Computed values

Calculations on substitutional Ga on the Ta site in amorphous Ru37Ta37N26 (averaged over the different sites) with DFT-r2SCAN (remark: a learned potential made the glass) yield a QB(Ga) of 0.52 e, a V_Bader(Ga) of 12.7 Å^3, a Ga magmom of 0 Bohr magnetons and a separation of the gallium atom from its closest neighbor of 2.18 Å.
Calculations on diffusion of the interstitial N along the coincidence interface of Al-terminated θ-CuAl2(001) with O-terminated α-quartz SiO2(0001) (3:5 heterointerface supercell, azimuthal angle 15°, misfit strain of 3.5% and -0.4% accommodated in SiO2) with RPBE (remark: the same calculation in r2SCAN missed its lab check; an idealized interface; some host atoms leave their sites in the lowest form) yield a defect segregation energy with respect to bulk CuAl2 (negative = bound) of -1.26 eV.
With DFT-r2SCAN, we obtain for substitutional Pd on the In site (PdIn) in monoclinic Al7InN8 (space group Cm, No. 8) (chemically ordered alloy) a dNN(Pd–N) at q = -1 of 2.14 Å, an off-center displacement of Pd (charge state -1) of 0.09 Å, a dNN(Pd–N) at q = -2 of 2.10 Å, an off-center displacement of Pd (charge state -2) of 0.38 Å, a dNN(Pd–N) at q = -3 of 2.14 Å and an off-center displacement of Pd (charge state -3) of 0.48 Å.
Calculations on Hf-site Si near the a-HfO2/a-SiO2 interface (layer: amorphous HfO2, distance from interface 2: 0.3 Å, bonded atoms: 7 O) with DFT-HSE06 (remark: one site in one model; shallow levels aren't counted) yield a stable defect charge at EF − EV = 0, with EV that of a-HfO2 of 2 e and a q(EF = E_CBM), a-HfO2 of -2 e.